Computed values

When a (100) slab of SrCu2Sb2 (strontium copper antimonide) (space group P4/nmm) (thickness t = 9.2 Å) is calculated with GGA-PBE, the surface energy σ is 0.6 J/m^2. When ordered MnSi0.5Ge0.5 (space group P2_1) is calculated with SevenNet-l3i5 (machine-learned potential), the V/N is 12 Å³ per atom.